According to DFT (r2SCAN), Ni$_{5}$Ge$_{3}$ in #15 (species: O2) has an energy released on O$_{2}$ uptake of 5.06 eV per molecule and an O$_{2}$ uptake by weight in the first reaction step of 8.3 %. According to DFT (r2SCAN), the (010) face of CaNiIn$_{2}$ in #63 has a non-dissociative H$_{2}$O adsorption energy with the r2SCAN functional of -0.84 eV. At the r2SCAN+rVV10 level, Ba$_{2}$CdTe$_{3}$ in #62 shows a G of 17 GPa and an elastic modulus of 45 GPa. At the r2SCAN+rVV10 level, Sr$_{2}$PbO$_{4}$ (strontium orthoplumbate) in #55 shows a splitting between the lowest and next conduction bands at the conduction band minimum of 1.26 eV, a minimum VB1–VB2 splitting over states near the VBM of 0.00 eV, a m$_{h}$* along the lightest direction of 2.10 m_e, a hole effective mass in the heaviest direction of 6.80 m_e, an energy separation between the VBM and the opposite-spin valence band edge of 0.00 eV and an energy separation to the next band at the valence band maximum of 0.15 eV. At the rev-vdW-DF2 level, Sb4Te3Se3 in Cm shows a net magnetization of 0.00 μ_B/atom. At the r2SCAN+rVV10 level, NiAs-type scandium monotelluride shows an elongation of the equilibrium crystal shape of 1.15, a flatness of the equilibrium crystal shape of 1, an area fraction of the dominant facet family in the Wulff shape of 45 %, an average surface energy of the equilibrium crystal shape of 0.86 J/m^2, a 5 nm particle formation energy of -1.188 eV per atom and a particle sphericity from the Wulff construction of 0.94. At the DFT (r2SCAN) level, $\mathrm{Cl_{i}}$ in Ge$_{3}$Si$_{13}$ in #1 (remark: may include the filling of a band, with the framework broken) shows a binding energy for single-Cl insertion of -2.08 eV. At the hybrid DFT (HSE06) level, MgVO$_{3}$ in #63 shows a calculated smallest direct gap of 4.24 eV. At the G0W0 with spin-orbit coupling level, ZnAl$_{2}$GeN$_{4}$ in #31 shows a calculated band-gap energy of 4.87 eV. At the DFT (r2SCAN) level, BaPd$_{3}$Sn in #74 shows a mass per unit volume of 7.94 g/cm^3, an E$_{hull}$ (compound itself excluded from the hull) of 35 meV per atom, a cohesive energy E$_{c}$ of 4.15 eV per atom and a total density of states (TDOS) at E$_{F}$ of 0.43 per eV per atom. According to DFT (r2SCAN), the (130) surface of Tl5Pb in Cmmm has a work function of 3.63 eV. At the DFT (r2SCAN) level, the (11$\bar{2}$3) face of AgAsSe$_{2}$ in #166 shows an ionization potential (IP) of 5.10 eV.